Simulation summary

formula & space group & functional & result & experiment \\
\hline
trigonal Mo$_{3}$N$_{6}$Nb$_{2}$Ti & P3m1 & PET-OMat-S (machine-learned potential) & atomic volume 10.4 Å3/atom & - \\
L12 Ni3Mn & Pm-3m & DFT (PBE) & unit-cell parameter a 3.566 Å; theoretical density 8.461 g cm⁻³; nearest-neighbor distance averaged over all atoms 2.521 Å & a = 3.58 Å (cP4) \\